Simulation summary

TASK predicts that rhombohedral Pb₂BiI in R3̄m, #166 has a hole conductivity effective mass (directional harmonic mean) of 0.090 m_0.

LDA gives triclinic Ag₂CdZn₃Ga₂S₈ in P1, #1 (P = 2 GPa) a hole conductivity effective mass (directional harmonic mean) of 0.450 m_0.

r2SCAN+rVV10 predicts that monoclinic C₆H₁₂N₂O₄Sn in C2/c, #15 (remark: doubtful) has a hole conductivity effective mass (directional harmonic mean) of 6.282 m_0.

PBEsol predicts that MgZn2InGaO6 in Pm (+1.5% biaxial strain in the (001) plane) has a hole conductivity effective mass (directional harmonic mean) of 0.831 m_0, an energy relative to the unstrained structure of 4.518 meV/atom and a mean in-plane stress (negative in compression) of 4.107 GPa.